{"formula": "tetragonal MgIn2Ga2", "sg": "P4/mbm", "case": "Tl substituting for In (Tl_{In}), substituted fraction x = 1/12", "xc": "r²SCAN+D3(BJ)-ATM+SOC", "mean density of states in a window of roughly ±0.4 eV centred on E_F [states/eV per atom]": 0.413}
{"formula": "rhombohedral NiAg2Al5", "sg": "R3m", "case": "Au substituting for Ag (Au_{Ag}) (next to 6 Ag and 6 Al), substituted fraction x = 1/8", "xc": "DFT-PBEsol", "mean density of states in a window of roughly ±0.4 eV centred on E_F [states/eV per atom]": 0.428}
{"formula": "tetragonal TaRu2RhAl2", "sg": "P4mm", "xc": "DFT-PBEsol", "mean density of states in a window of roughly ±0.4 eV centred on E_F [states/eV per atom]": 0.444}
{"formula": "monoclinic Sc4Ni4Ga3Si", "sg": "P2/m", "xc": "DFT-r2SCAN", "mean density of states in a window of roughly ±0.4 eV centred on E_F [states/eV per atom]": 0.652, "ScNiGa–ScNiSi mixing energy (Imma endmembers as reference) [meV per atom]": 0.539}